DFT results

C6H6Cl2CuN4 (P2_1, monoclinic); r2SCAN+rVV10; N–H nearest-neighbor distance: 1.02 angstrom; C–H nearest-neighbor distance: 1.08 angstrom; C–N nearest-neighbor distance: 1.33 angstrom; Cu–N nearest-neighbor distance: 2.00 angstrom; Cu–Cl nearest-neighbor distance: 2.26 angstrom; H–Cl nearest-neighbor distance: 2.27 angstrom
CuPt2Zn (Cmmm, orthorhombic); r²SCAN; Pt–Cu nearest-neighbor distance: 2.64 angstrom; Pt–Zn nearest-neighbor distance: 2.64 angstrom
DyInPt (P-62m, hexagonal); r²SCAN; Pt–In nearest-neighbor distance: 2.76 angstrom; Dy–Pt nearest-neighbor distance: 3.01 angstrom
AlCu3Zn4 (C2/m, monoclinic); r²SCAN; Cu–Zn nearest-neighbor distance: 2.54 angstrom; Cu–Al nearest-neighbor distance: 2.55 angstrom; shortest Zn–Zn distance: 2.57 angstrom
VCoB (Cmcm); r²SCAN; shortest B–B distance: 1.74 angstrom; Co–B nearest-neighbor distance: 2.20 angstrom; V–B nearest-neighbor distance: 2.22 angstrom
K2Mn3Se4 (Ibam, orthorhombic); r2SCAN+rVV10; Mn–Se nearest-neighbor distance: 2.51 angstrom; K–Se nearest-neighbor distance: 3.43 angstrom
NpO4P (P2_1/c, monoclinic); r²SCAN; P–O nearest-neighbor distance: 1.53 angstrom; Np–O nearest-neighbor distance: 2.43 angstrom
AgAu5Bi (P4/mmm, tetragonal); r²SCAN; Ag–Au nearest-neighbor distance: 2.86 angstrom; shortest Au–Au distance: 2.86 angstrom; Au–Bi nearest-neighbor distance: 3.01 angstrom
Br6NaPu2 (R3, rhombohedral); r2SCAN+U; Na–Br nearest-neighbor distance: 2.94 angstrom; Pu–Br nearest-neighbor distance: 2.95 angstrom
GaNaO6Pb2 (R3, rhombohedral); r²SCAN; Ga–O nearest-neighbor distance: 1.98 angstrom; Pb–O nearest-neighbor distance: 2.11 angstrom; Na–O nearest-neighbor distance: 2.23 angstrom
Cu3HoO8Pb2Sr2 (P4/mmm, tetragonal); r²SCAN; Cu–O nearest-neighbor distance: 1.84 angstrom; Pb–O nearest-neighbor distance: 2.16 angstrom; Ho–O nearest-neighbor distance: 2.38 angstrom; Sr–O nearest-neighbor distance: 2.58 angstrom
Ga2NiTi6 (P-62m, hexagonal); r²SCAN; Ti–Ni nearest-neighbor distance: 2.43 angstrom; Ti–Ga nearest-neighbor distance: 2.73 angstrom
Ta4Cr3Mn (P4/mmm); r²SCAN; Ta–Mn nearest-neighbor distance: 2.65 angstrom; Ta–Cr nearest-neighbor distance: 2.67 angstrom
Al8BaCa3 (R3m, rhombohedral); r²SCAN; shortest Al–Al distance: 2.81 angstrom; Ca–Al nearest-neighbor distance: 3.29 angstrom; Ba–Al nearest-neighbor distance: 3.37 angstrom
Cs2F6HgZn (Fm-3m, cubic); r²SCAN; Zn–F nearest-neighbor distance: 2.05 angstrom; Hg–F nearest-neighbor distance: 2.33 angstrom; Cs–F nearest-neighbor distance: 3.10 angstrom
Bi5Ca8Sb (I-4, tetragonal); r2SCAN+rVV10; Ca–Sb nearest-neighbor distance: 3.18 angstrom; Ca–Bi nearest-neighbor distance: 3.22 angstrom
AlCl6NS2 (P2_1/m, monoclinic); r2SCAN+rVV10; N–S nearest-neighbor distance: 1.53 angstrom; S–Cl nearest-neighbor distance: 2.02 angstrom; Al–Cl nearest-neighbor distance: 2.13 angstrom
Ta12W (R-3m, rhombohedral); r²SCAN; shortest Ta–Ta distance: 2.55 angstrom; Ta–W nearest-neighbor distance: 2.67 angstrom
CaO3Ti (Imma, orthorhombic); r²SCAN; Ti–O nearest-neighbor distance: 1.95 angstrom; Ca–O nearest-neighbor distance: 2.32 angstrom
NNi2Ti4 (Fd-3m, cubic); r²SCAN; Ti–N nearest-neighbor distance: 2.09 angstrom; Ti–Ni nearest-neighbor distance: 2.46 angstrom
Hf2Na2Se6U (C2/m, monoclinic); r2SCAN+rVV10; Hf–Se nearest-neighbor distance: 2.70 angstrom; U–Se nearest-neighbor distance: 2.88 angstrom; Na–Se nearest-neighbor distance: 2.90 angstrom
Y2Ru2In (Immm); r²SCAN; shortest Ru–Ru distance: 2.42 angstrom; Ru–In nearest-neighbor distance: 2.78 angstrom; Y–Ru nearest-neighbor distance: 2.96 angstrom
Ba2GaIr2Zn3 (Cm, monoclinic); r²SCAN; Ir–Ga nearest-neighbor distance: 2.53 angstrom; Ir–Zn nearest-neighbor distance: 2.53 angstrom; Ba–Ir nearest-neighbor distance: 3.09 angstrom
GaLa6Zn (I4/mmm, tetragonal); r²SCAN; La–Ga nearest-neighbor distance: 3.24 angstrom; La–Zn nearest-neighbor distance: 3.24 angstrom; shortest La–La distance: 3.50 angstrom
Ga2TiZn (P4/mmm, tetragonal); r²SCAN; Ti–Ga nearest-neighbor distance: 2.75 angstrom; Zn–Ga nearest-neighbor distance: 2.75 angstrom
NbSe2 (P63mc); r2SCAN+rVV10; Nb–Se nearest-neighbor distance: 2.60 angstrom
O6Pd2Sb (P4_2/mnm, tetragonal); r²SCAN; Sb–O nearest-neighbor distance: 2.00 angstrom; Pd–O nearest-neighbor distance: 2.01 angstrom
PSbSnZn (I2_12_12_1, orthorhombic); r2SCAN+rVV10; Zn–P nearest-neighbor distance: 2.40 angstrom; Sn–P nearest-neighbor distance: 2.58 angstrom; Zn–Sb nearest-neighbor distance: 2.61 angstrom
Pd3TiZr2 (Imma, orthorhombic); r²SCAN; Ti–Pd nearest-neighbor distance: 2.67 angstrom; Zr–Pd nearest-neighbor distance: 2.87 angstrom
CsF6FeSb (P1, triclinic); r2SCAN+U; Fe–F nearest-neighbor distance: 1.91 angstrom; Sb–F nearest-neighbor distance: 2.01 angstrom; Cs–F nearest-neighbor distance: 2.94 angstrom
AuMgPd3 (C2/c, monoclinic); r²SCAN; Mg–Pd nearest-neighbor distance: 2.77 angstrom; Pd–Au nearest-neighbor distance: 2.77 angstrom
Zr12InAl3 (P4/mmm); r²SCAN; Zr–Al nearest-neighbor distance: 3.08 angstrom; shortest Zr–Zr distance: 3.08 angstrom; Zr–In nearest-neighbor distance: 3.11 angstrom